Calculated properties

compound  symmetry  method  result
Rb3BaPu2O9  Cm, monoclinic  r2SCAN+U  mean Bader atomic volume of rubidium 24.6 Å³; mean Bader atomic volume of barium 23.4 Å³; mean Bader atomic volume of plutonium 13.8 Å³; mean Bader atomic volume of oxygen 15.7 Å³
NbMnSi  P-62m, hexagonal  r²SCAN  bulk elastic modulus 157 GPa